{"compound": "oxygen vacancy near the a-HfO₂/a-InGa₃Zn₂O₈ interface", "system": "a-HfO₂ side, 3.0 Å from interface 2, site with 3 Hf nearest neighbors", "method": "HSE06", "remark": "one site in one model; shallow levels aren't counted; a lower structure may be missing", "stable charge across the gap of amorphous InGa3Zn2O8 [e]": 2}